Simulation summary

Crystal; Case; Theory; Remark; Result
clean Si(001)-2×1; "reaction GeH4(g) → GeH3* + H* (dissociative adsorption; GeH3 goes to the Ge atom and H to the Si atom) at the two atoms of one dimer (bare Si and bare Ge), 2.36 nm² cell"; RPBE//r2SCAN+rVV10; not checked against measurements; "adsorption energy of the reactant before it reacts (negative values mean binding) 0.06 eV; reaction energy from separated reactants to product -1.43 eV"
H-terminated Si(001)-2×1 (except at the reaction site); reaction Si3H8(g) → Si3H7* + H* (dissociative adsorption) at the two atoms of one dimer (bare Si and bare Si), lateral cell size 2.36 nm²; rev-vdW-DF2//r2SCAN+rVV10; not checked against measurements; "ΔE_ads of the pre-reaction complex (negative when bound) -0.64 eV; reaction energy ΔE (separated reactants → product) -2.48 eV"
β-Si3N4(0001) surface with 6.0 NH2 and 6.0 NH groups per nm²; etch step (*N)2(*NH)Si(OH) + HCOOH(g) → (*N)2Si(OCHO)(OH)···*NH2 (HCOOH adding across the Si-N back bond (to *NH)), A = 1.50 nm² per surface cell; ωB97M-V//r2SCAN+rVV10 with a CCSD(T) cluster correction; not checked against measurements; ΔE_ads before reaction (negative if bound) -0.71 eV
adsorbate-free Ge(001)-(2×1); "reaction GeCl2(g) → GeCl2* (addition to dangling bonds; the Ge atom bridges the two sites) at the two atoms of one dimer (bare Ge and bare Ge), lateral cell area of 2.56 nm²"; RPBE//r2SCAN+rVV10; "not checked against measurements; one of the step's bonds has already formed"; adsorption energy of the reactant before it reacts (negative values mean binding) -0.02 eV